Relaxed structures from a DFT study of Ge on Zn's site in MgZnSe2 (P-4m2)

They can include metastable forms and reference structures, such as a clean host or a free molecule. Learned potentials proposed many of the starting structures, and made any amorphous part.

A periodic cell (GeMg12Se24Zn11, charge +1, net moment 1 μB), relaxed in HSE06:
48
Lattice="-4.0806 -8.1612 -5.8158 4.0806 -8.1612 5.8158 -8.1612 4.0806 5.8158" pbc="T T T"
Zn -6.176 -6.122 -2.875
Se -2.045 -12.248 -1.525
Se -6.117 -8.162 -1.526
Se -2.038 -8.212 -1.512
Se -6.108 -4.072 -1.532
Se -2.04 -4.025 -1.506
Mg -4.115 -8.157 0.028
Mg -8.156 -4.117 -0.037
Mg -4.115 -4.081 0.033
Se -0.039 -14.281 1.488
Se -4.077 -10.203 1.518
Se -0.007 -10.206 1.515
Se -8.144 -6.119 1.516
Se -4.068 -6.119 1.525
Se 0 -6.118 1.521
Se -8.102 -2.039 1.494
Se -4.065 -2.031 1.52
Se 0.001 -2.031 1.518
Zn -6.121 -10.2 2.89
Zn -2.049 -10.187 2.902
Zn -10.189 -6.188 2.854
Zn -6.107 -6.125 2.907
Zn -2.031 -6.113 2.916
Ge -10.194 -2.038 2.902
Zn -2.032 -2.048 2.916
Zn -6.05 -2.04 2.956
Se -6.112 -12.236 4.282
Se -6.114 -8.167 4.284
Se -2.029 -8.16 4.288
Se 2.037 -8.151 4.292
Se -6.118 -4.087 4.293
Se -2.039 -4.078 4.293
Se -6.117 0.01 4.292
Mg 0 -8.157 5.815
Mg -8.154 -8.123 5.773
Mg -4.073 -8.119 5.779
Mg -8.124 -4.073 5.84
Mg -4.073 -4.076 5.816
Mg -0.005 -4.075 5.813
Mg -8.122 -0.002 5.841
Mg -4.075 -0.005 5.816
Se -4.077 -6.121 7.335
Se -0.003 -6.118 7.33
Se -4.08 -2.039 7.333
Zn -6.123 -6.053 8.673
Zn -2.036 -6.116 8.717
Zn -6.112 -2.038 8.714
Mg -4.07 -4.117 11.588

A periodic cell (GeMg12Se24Zn11), relaxed in HSE06:
48
Lattice="-4.0806 -8.1612 -5.8158 4.0806 -8.1612 5.8158 -8.1612 4.0806 5.8158" pbc="T T T"
Zn -6.199 -6.13 -2.928
Se -2.065 -12.281 -1.53
Se -6.12 -8.148 -1.513
Se -6.105 -4.099 -1.546
Se -2.046 -8.353 -1.409
Se -2.053 -3.891 -1.41
Mg -8.158 -8.159 0
Mg -4.11 -8.185 0.042
Mg 0.022 -8.194 0.031
Mg -8.133 -4.109 -0.034
Mg -4.119 -4.042 0.039
Mg 0.012 -4.038 0.039
Se -0.166 -14.284 1.412
Se -7.963 -2.037 1.406
Se -4.104 -10.225 1.543
Se -0.002 -10.236 1.526
Se -8.145 -6.122 1.521
Se -4.076 -6.111 1.511
Se 0 -6.117 1.487
Se -4.034 -2.008 1.544
Se 0.028 -2.004 1.543
Zn -6.135 -10.212 2.925
Zn -2.048 -10.207 2.905
Zn 2.023 -10.135 2.896
Zn -10.18 -6.195 2.899
Zn -6.107 -6.124 2.911
Zn -2.025 -6.104 2.885
Ge -10.187 -2.042 2.925
Zn -6.044 -2.034 2.938
Zn -2.004 -2.029 2.926
Se -6.128 -12.248 4.314
Se -6.113 -8.163 4.301
Se -2.019 -8.146 4.257
Se 2.011 -8.127 4.281
Se -6.117 -4.082 4.302
Se -2.038 -4.078 4.291
Se -6.13 0.007 4.316
Mg -0.013 -8.157 5.813
Mg 4.049 -8.182 5.78
Mg -8.182 -8.145 5.772
Mg -4.042 -8.13 5.778
Mg -4.072 -4.08 5.815
Mg -0.011 -4.081 5.817
Se -4.101 -6.119 7.333
Se -0.069 -6.122 7.328
Se -4.077 -2.04 7.328
Zn -2.077 -6.123 8.736
Zn -6.126 -2.043 8.698

A periodic cell (GeMg12Se24Zn11, charge -1, net moment 1 μB), relaxed in HSE06:
48
Lattice="-4.0806 -8.1612 -5.8158 4.0806 -8.1612 5.8158 -8.1612 4.0806 5.8158" pbc="T T T"
Zn -6.259 -6.209 -2.891
Zn -1.987 -10.125 -2.789
Se -2.017 -8.042 -1.604
Se -6.119 -4.134 -1.573
Se -1.992 -12.217 -1.496
Se -6.118 -8.201 -1.457
Se -2.07 -3.828 -1.35
Mg -3.974 -8.175 -0.057
Mg -0.068 -8.184 -0.055
Mg -4.035 -12.266 0.011
Mg -8.129 -4.168 -0.029
Mg -4.149 -4.061 0.047
Mg -0.073 -0.088 -0.028
Mg 0 -4.084 0.056
Se -0.314 -14.381 1.403
Se -7.778 -2.147 1.389
Se -4.101 -10.209 1.505
Se -0.046 -10.196 1.515
Se -8.149 -6.158 1.539
Se 0.006 -6.153 1.511
Se -4.062 -6.141 1.502
Se 0.09 -2.055 1.566
Se -3.977 -2.027 1.573
Ge -10.182 -1.33 2.339
Zn -6.128 -10.23 2.899
Zn -2.075 -10.201 2.914
Zn 1.968 -10.119 2.906
Zn -6.094 -6.14 2.889
Zn -2.026 -6.143 2.905
Zn 2.026 -6.065 2.931
Zn -1.939 -2.053 2.929
Zn -5.971 -2.087 2.992
Se -6.142 -12.252 4.334
Se -6.125 -8.189 4.259
Se -2.102 -8.162 4.307
Se 1.971 -8.102 4.283
Se -6.09 -4.139 4.344
Se -2.006 -4.109 4.312
Se -6.125 -0.027 4.343
Mg -0.055 -8.182 5.825
Mg -4.044 -4.137 5.84
Mg -8.096 -8.208 5.877
Mg -4.163 -8.226 5.88
Mg -4.08 -0.038 5.861
Se -4.096 -2.089 7.346
Se -4.124 -6.155 7.372
Se -0.126 -6.143 7.351
Zn -2.114 -6.142 8.771

A periodic cell (GeMg12Se24Zn11, charge -2), relaxed in HSE06:
48
Lattice="-4.0806 -8.1612 -5.8158 4.0806 -8.1612 5.8158 -8.1612 4.0806 5.8158" pbc="T T T"
Zn -6.238 -6.218 -2.895
Zn -1.964 -10.213 -2.723
Se -2.015 -8.127 -1.588
Se -6.13 -4.123 -1.594
Se -1.84 -12.254 -1.405
Se -6.119 -8.211 -1.448
Se -2.062 -3.726 -1.379
Mg -3.962 -8.192 -0.059
Mg -0.068 -8.18 -0.061
Mg -8.149 -4.13 -0.057
Mg -3.955 -12.286 -0.012
Mg -0.03 -4.075 0.035
Mg -4.128 -4.01 -0.009
Mg -0.111 -0.107 -0.024
Se -7.698 -2.122 1.313
Se -0.337 -14.407 1.384
Se -4.024 -6.101 1.437
Se -4.106 -10.231 1.485
Se -0.091 -10.146 1.535
Se -8.185 -6.127 1.487
Se 0.012 -6.138 1.506
Se 0.125 -2.073 1.576
Se -3.969 -2.012 1.579
Ge -10.152 -1.375 2.325
Zn -6.161 -10.225 2.834
Zn -6.093 -6.079 2.766
Zn -2.111 -10.139 2.948
Zn 1.957 -10.073 2.855
Zn -2.026 -6.177 2.91
Zn -1.916 -2.05 2.913
Zn 2.027 -6.03 2.963
Zn -5.981 -2.075 2.984
Se -6.132 -8.13 4.072
Se -6.177 -12.213 4.325
Se 1.93 -8.074 4.285
Se -6.086 -4.137 4.318
Se -1.954 -4.112 4.294
Se -6.144 -0.005 4.329
Se -2.234 -8.132 4.377
Mg -0.122 -8.18 5.807
Mg -4.019 -4.116 5.785
Mg -4.099 -0.019 5.84
Mg -7.774 -8.219 6.037
Mg -4.466 -8.211 5.996
Se -4.138 -2.082 7.3
Se -4.109 -6.074 7.364
Se -0.12 -6.144 7.352
Zn -2.111 -6.102 8.762

A periodic cell (GeMg12Se24Zn11, charge +2), relaxed in DD-RSH-CAM with forces of up to 0.15 eV/Å left:
48
Lattice="-4.0806 -8.1612 -5.8158 4.0806 -8.1612 5.8158 -8.1612 4.0806 5.8158" pbc="T T T"
Ge -2.046 -6.12 -2.913
Zn -6.19 -6.111 -2.805
Se -2.049 -8.075 -1.587
Se -2.045 -4.168 -1.577
Se -2.033 -12.227 -1.489
Se -6.123 -8.179 -1.517
Se -6.129 -4.043 -1.488
Mg -4.089 -12.227 -0.006
Mg -4.141 -8.128 0.025
Mg -8.197 -4.128 -0.03
Mg -4.135 -4.121 0.041
Se -4.06 -10.181 1.475
Se -0.026 -10.183 1.499
Se -8.151 -6.119 1.499
Se -4.068 -6.128 1.532
Se -0.009 -6.122 1.548
Se -4.107 -2.056 1.486
Se -0.042 -2.057 1.484
Se 0.082 -14.284 1.565
Se -8.25 -2.036 1.577
Zn -10.212 -6.216 2.8
Zn -6.114 -10.192 2.855
Zn -2.066 -10.168 2.912
Zn -6.117 -6.131 2.91
Zn -2.076 -2.07 2.915
Zn -2.046 -6.127 2.958
Zn -6.047 -2.047 3.005
Se -6.108 -12.223 4.272
Se -6.121 -8.177 4.289
Se 2.049 -8.175 4.334
Se -6.13 -4.099 4.317
Se -2.049 -4.08 4.322
Se -6.118 0.019 4.302
Se -2.05 -8.175 4.351
Mg 0 -8.159 5.826
Mg -8.13 -8.097 5.779
Mg -4.115 -8.1 5.786
Mg -4.078 -4.071 5.823
Mg -8.118 -4.037 5.849
Mg -8.105 -0.047 5.843
Mg -4.078 -0.012 5.818
Mg -8.117 4.021 5.767
Se -4.056 -6.12 7.327
Se 0.052 -6.11 7.31
Se -4.092 -2.038 7.32
Zn -6.114 -6.032 8.628
Zn -1.997 -6.11 8.703
Zn -6.104 -2.041 8.736

A periodic cell (GeMg12Se24Zn11, charge +1, net moment 1 μB), relaxed in DD-RSH-CAM with forces of up to 0.15 eV/Å left:
48
Lattice="-4.0806 -8.1612 -5.8158 4.0806 -8.1612 5.8158 -8.1612 4.0806 5.8158" pbc="T T T"
Zn -6.169 -6.121 -2.877
Se -2.043 -12.245 -1.509
Se -6.116 -8.161 -1.512
Se -2.038 -8.19 -1.51
Se -6.109 -4.072 -1.516
Se -2.041 -4.047 -1.504
Mg -8.155 -8.165 -0.001
Mg -4.112 -8.155 0.024
Mg -8.157 -4.114 -0.033
Mg -4.112 -4.082 0.029
Se -0.018 -14.281 1.487
Se -4.076 -10.2 1.5
Se -0.008 -10.205 1.499
Se -8.145 -6.118 1.502
Se -4.066 -6.119 1.508
Se -0.002 -6.118 1.504
Se -8.124 -2.039 1.492
Se -4.068 -2.033 1.504
Se 0.001 -2.033 1.501
Zn -6.12 -10.2 2.89
Zn -2.049 -10.188 2.903
Zn -10.19 -6.18 2.857
Zn -6.106 -6.126 2.907
Zn -2.031 -6.114 2.917
Ge -10.195 -2.038 2.901
Zn -2.033 -2.047 2.914
Zn -6.057 -2.039 2.953
Se -6.112 -12.235 4.299
Se -6.113 -8.168 4.301
Se -2.031 -8.161 4.305
Se 2.039 -8.154 4.307
Se -6.119 -4.087 4.307
Se -2.038 -4.077 4.308
Se -6.118 0.01 4.306
Mg 0 -8.157 5.815
Mg -8.152 -8.126 5.777
Mg -4.075 -8.123 5.783
Mg -8.127 -4.072 5.836
Mg -4.073 -4.077 5.816
Mg -0.004 -4.076 5.813
Mg -8.125 -0.003 5.836
Se -4.078 -6.122 7.321
Se 0.001 -6.118 7.316
Se -4.081 -2.039 7.318
Zn -6.124 -6.061 8.675
Zn -2.035 -6.115 8.716
Zn -6.114 -2.038 8.716
Mg -4.069 -4.114 11.592

A periodic cell (GeMg12Se24Zn11), relaxed in DD-RSH-CAM:
48
Lattice="-4.0806 -8.1612 -5.8158 4.0806 -8.1612 5.8158 -8.1612 4.0806 5.8158" pbc="T T T"
Zn -6.185 -6.132 -2.926
Se -2.063 -12.271 -1.523
Se -6.119 -8.15 -1.497
Se -6.107 -4.1 -1.531
Se -2.045 -8.32 -1.401
Se -2.049 -3.921 -1.402
Mg -8.158 -8.16 0.003
Mg -4.108 -8.185 0.042
Mg -8.137 -4.105 -0.031
Mg -4.116 -4.043 0.037
Mg 0.014 -4.042 0.035
Se -0.138 -14.287 1.414
Se -7.992 -2.037 1.402
Se -4.104 -10.227 1.532
Se -0.001 -10.233 1.512
Se -8.145 -6.12 1.508
Se -4.076 -6.112 1.498
Se -0.001 -6.117 1.473
Se -4.041 -2.008 1.535
Se 0.029 -2.008 1.528
Zn -6.137 -10.212 2.926
Zn -2.046 -10.209 2.903
Zn 2.024 -10.153 2.899
Zn -10.18 -6.173 2.904
Zn -6.107 -6.122 2.91
Zn -2.026 -6.105 2.885
Ge -10.188 -2.039 2.919
Zn -6.059 -2.029 2.933
Zn -2.004 -2.028 2.922
Se -6.129 -12.247 4.328
Se -6.118 -8.162 4.313
Se -2.022 -8.147 4.268
Se 2.014 -8.135 4.288
Se -6.115 -4.081 4.312
Se -2.037 -4.078 4.301
Se -6.127 0.008 4.327
Mg -8.183 -8.15 5.777
Mg -0.011 -8.157 5.812
Mg 4.047 -8.181 5.783
Mg -4.048 -8.135 5.778
Mg -8.137 -4.111 5.843
Mg -4.072 -4.08 5.813
Mg -0.007 -4.085 5.817
Se -4.102 -6.119 7.317
Se -0.063 -6.124 7.322
Se -4.079 -2.041 7.318
Zn -2.079 -6.121 8.735
Zn -6.129 -2.041 8.7

A periodic cell (GeMg12Se24Zn11, charge -1, net moment 1 μB), relaxed in DD-RSH-CAM:
48
Lattice="-4.0806 -8.1612 -5.8158 4.0806 -8.1612 5.8158 -8.1612 4.0806 5.8158" pbc="T T T"
Zn -6.251 -6.21 -2.891
Zn -1.987 -10.117 -2.791
Se -2.018 -8.03 -1.591
Se -6.118 -4.135 -1.559
Se -1.993 -12.214 -1.483
Se -6.117 -8.202 -1.443
Se -2.069 -3.845 -1.342
Mg -3.974 -8.172 -0.057
Mg -0.069 -8.181 -0.056
Mg -4.035 -12.265 0.012
Mg -8.13 -4.168 -0.028
Mg -4.146 -4.062 0.044
Mg -0.071 -0.088 -0.026
Mg -0.001 -4.087 0.053
Se -0.297 -14.381 1.396
Se -7.795 -2.147 1.381
Se -4.101 -10.207 1.49
Se -0.048 -10.194 1.499
Se -8.149 -6.159 1.525
Se 0.006 -6.152 1.498
Se -4.064 -6.14 1.488
Se 0.091 -2.057 1.551
Se -3.982 -2.027 1.559
Ge -10.183 -1.324 2.339
Zn -6.127 -10.231 2.899
Zn -2.076 -10.201 2.915
Zn 1.968 -10.13 2.903
Zn -6.094 -6.141 2.891
Zn -2.027 -6.143 2.905
Zn 2.027 -6.066 2.932
Zn -1.941 -2.052 2.929
Zn -5.98 -2.087 2.991
Se -6.142 -12.252 4.349
Se -6.126 -8.19 4.274
Se -2.102 -8.161 4.322
Se 1.971 -8.108 4.295
Se -2.005 -4.108 4.326
Se -6.091 -4.139 4.359
Se -6.125 -0.026 4.358
Mg -0.055 -8.182 5.825
Mg -4.044 -4.136 5.838
Mg -8.097 -8.206 5.879
Mg -4.163 -8.226 5.881
Mg -4.079 -0.039 5.86
Se -0.121 -6.142 7.337
Se -4.095 -2.089 7.332
Se -4.121 -6.154 7.356
Zn -2.112 -6.141 8.771

A periodic cell (GeMg12Se24Zn11, charge -2), relaxed in DD-RSH-CAM:
48
Lattice="-4.0806 -8.1612 -5.8158 4.0806 -8.1612 5.8158 -8.1612 4.0806 5.8158" pbc="T T T"
Zn -6.228 -6.218 -2.897
Zn -1.963 -10.208 -2.728
Se -2.018 -8.125 -1.57
Se -6.129 -4.125 -1.58
Se -1.841 -12.251 -1.391
Se -6.119 -8.211 -1.435
Se -2.06 -3.738 -1.37
Mg -3.964 -8.19 -0.057
Mg -0.068 -8.176 -0.061
Mg -8.15 -4.129 -0.056
Mg -3.955 -12.286 -0.01
Mg -0.032 -4.078 0.033
Mg -4.125 -4.011 -0.01
Mg -0.111 -0.106 -0.022
Se -7.715 -2.122 1.302
Se -0.32 -14.407 1.375
Se -4.026 -6.1 1.424
Se -4.106 -10.23 1.472
Se -0.096 -10.141 1.519
Se -8.184 -6.129 1.472
Se 0.013 -6.137 1.494
Se 0.126 -2.075 1.56
Se -3.975 -2.012 1.567
Ge -10.152 -1.377 2.331
Zn -6.161 -10.228 2.835
Zn 1.957 -10.086 2.849
Zn -6.093 -6.076 2.768
Zn -2.112 -10.139 2.95
Zn -2.027 -6.177 2.909
Zn -1.917 -2.049 2.912
Zn 2.028 -6.032 2.964
Zn -5.992 -2.074 2.982
Se -6.134 -8.131 4.083
Se -6.177 -12.215 4.34
Se 1.929 -8.083 4.295
Se -6.086 -4.135 4.333
Se -1.952 -4.111 4.307
Se -6.144 -0.004 4.342
Se -2.233 -8.13 4.391
Mg -0.121 -8.181 5.807
Mg -4.017 -4.113 5.783
Mg -4.098 -0.02 5.839
Mg -7.776 -8.215 6.04
Mg -4.466 -8.207 5.997
Se -4.104 -6.069 7.347
Se -0.115 -6.145 7.34
Se -4.137 -2.081 7.286
Zn -2.109 -6.103 8.762
